Formula  Space group  System  Method  Remark  Specific surface energy [J m-2]
LaNiAgSi2(100) surface  P4/nmm, no. 129  6.3 Å film  r2SCAN  -  1.5
Ti2CoIn  C2/m  (100) surface, 12.3 Å film  HSEsol  doubtful: it includes the strain energy of another functional's geometry  1.9
BaIr2PdGa4  R-3m  (11-20) surface, 6.4 Å film  HSE06  doubtful: it includes the strain energy of another functional's geometry  1.1
Pb2CdSSe2(100) surface  Imm2, no. 44  10.3 Å film  PET-OMat-S (machine-learned potential)  -  0.4
VNiSi(010) surface  Pnma, no. 62  7.0 Å film  r2SCAN  doubtful  2.6
Ta3W2Mo(100) surface  P2/m, no. 10  8.4 Å film  optB88-vdW  doubtful: it includes the strain energy of another functional's geometry  3.4
B19 VPt  Pmma  (001) surface, 14.2 Å film  rev-vdW-DF2  doubtful: it includes the strain energy of another functional's geometry  2.4
YScCSe(11-20) surface  R3m, no. 160  5.4 Å film  HISS  doubtful: it includes the strain energy of another functional's geometry  1.5
NiCuAl2(11-20) surface  R3m, no. 160  6.8 Å film  HSE06  doubtful: it includes the strain energy of another functional's geometry  1.3
BaCuSn(110) surface  C2/m, no. 12  16.6 Å film  PBEsol  -  0.8
Ca4BiTe2I  I4/mmm  (100) surface, 9.5 Å film  r2SCAN  -  0.3
Ga2AlAsSe3(010) surface  Cm, no. 8  3.9 Å film  r2SCAN  -  0.4
Ba2Cu3O5(100) surface  Cmmm, no. 65  7.9 Å film  MACE-MPA-0 (machine-learned potential)  -  0.6
In2Ti2O7(110) surface  C2/m, no. 12  15.6 Å film  PBEsol  -  1.0
Pb2SeTe  C2/m  (010) surface, 4.4 Å film  BEEF-vdW  doubtful: it includes the strain energy of another functional's geometry  0.2
BaTa2O6(110) surface  C2/m, no. 12  14.3 Å film  HISS+SOC  doubtful: it includes the strain energy of another functional's geometry  0.7
TaNiAl2(110) surface  P4/mmm, no. 123  8.0 Å film  r2SCAN  -  2.0
CdTe(100) surface  P4_2/mnm, no. 136  11.9 Å film  PBEsol  -  0.2
Ti2Nb3N5(110) surface  I4/mmm, no. 139  4.3 Å film  r2SCAN  -  1.3
HfCu2Si2(100) surface  I4/mmm, no. 139  7.4 Å film  rev-vdW-DF2  doubtful: it includes the strain energy of another functional's geometry  1.9
LiZrRhSn  F-43m  (110) surface, 6.8 Å film  N12  doubtful: it includes the strain energy of another functional's geometry  1.9
RhCu(100) surface  I4_1/amd, no. 141  11.1 Å film  HSE12  doubtful: it includes the strain energy of another functional's geometry  1.9
MoNiAs(10-10) surface  P-62m, no. 189  20.6 Å film  r2SCAN+rVV10  doubtful: it includes the strain energy of another functional's geometry  2.1
BaAl2Sn2(100) surface  P4/nmm, no. 129  10.1 Å film  rev-vdW-DF2  doubtful: it includes the strain energy of another functional's geometry  0.5